Computed values

At the PET-MAD-S 1.6 (machine-learned potential) level, ZnCd4SeS4 [P1] shows a v_t (polycrystal) of 1.942 km s⁻¹ and a Debye temperature derived from elastic moduli of 223.6 K.
At the r²SCAN level, the Co-Ni-Cu compound CoNiCu [P4mm] shows a v_t (polycrystal) of 2.324 km s⁻¹ and a Debye temperature derived from elastic moduli of 351.9 K.
At the PET-MAD-S 1.6 (machine-learned potential) level, the Ti-Au-Al-Ga compound Ti2Au2Al3Ga [Fmmm] shows a v_t (polycrystal) of 2.559 km s⁻¹ and a Debye temperature derived from elastic moduli of 340.0 K.
At the EAM (force field) level, Co2Ni4Cu3Pt [C2] shows a v_t (polycrystal) of 2.558 km s⁻¹ and a Debye temperature derived from elastic moduli of 379.5 K.
At the r²SCAN level, the Ta-Mo-W-Co compound Ta6Mo2W3Co [Immm] shows a v_t (polycrystal) of 2.509 km s⁻¹ and a Debye temperature derived from elastic moduli of 329.7 K.
According to MACE-MPA-0 (machine-learned potential), the rubidium copper gold oxide Rb4Cu3AuO8 [Cm] has a v_t (polycrystal) of 1.871 km s⁻¹ and a Debye temperature derived from elastic moduli of 226.2 K.
According to MACE-MPA-0 (machine-learned potential), the Pt-Ir-Al-Co compound Pt6Ir4AlCo [Amm2] (remark: not the ground state) has a v_t (polycrystal) of 2.370 km s⁻¹ and a Debye temperature derived from elastic moduli of 322.9 K.
At the PET-OMat-S (machine-learned potential) level, W2Ru6SiGe3 [I4mm] shows a v_t (polycrystal) of 2.847 km s⁻¹ and a Debye temperature derived from elastic moduli of 393.8 K.
At the SevenNet-0 (machine-learned potential) level, Sc2Zr2Se5S [Pm] shows a v_t (polycrystal) of 2.211 km s⁻¹ and a Debye temperature derived from elastic moduli of 250.3 K.
According to r²SCAN, the Ta-Nb-Ni compound Ta3NbNi4 [I4mm] has a v_t (polycrystal) of 2.576 km s⁻¹ and a Debye temperature derived from elastic moduli of 354.5 K.
According to GGA-PBEsol, the gadolinium lanthanum oxide GdLa2O3 [P-3m1] has a v_t (polycrystal) of 3.011 km s⁻¹ and a Debye temperature derived from elastic moduli of 398.5 K.
According to SevenNet-0+D3(BJ) (machine-learned potential), Y8Si3Ge5O28 [P1] has a v_t (polycrystal) of 3.429 km s⁻¹ and a Debye temperature derived from elastic moduli of 487.8 K.
At the GGA-PBEsol level, InGaAl2O6 [C2/c] shows a v_t (polycrystal) of 3.575 km s⁻¹ and a Debye temperature derived from elastic moduli of 523.0 K.
According to rigid-ion Morse (force field), the barium strontium calcium oxide Ba3Sr2CaO6 [P-62m] has a v_t (polycrystal) of 2.408 km s⁻¹ and a Debye temperature derived from elastic moduli of 304.0 K.
At the GGA-PBEsol level, Cu2HgSiS2Se2 [Fmm2] shows a v_t (polycrystal) of 2.137 km s⁻¹ and a Debye temperature derived from elastic moduli of 261.7 K.
At the MACE-MPA-0 (machine-learned potential) level, Mg4As3P5 [P1] shows a v_t (polycrystal) of 2.465 km s⁻¹ and a Debye temperature derived from elastic moduli of 283.9 K.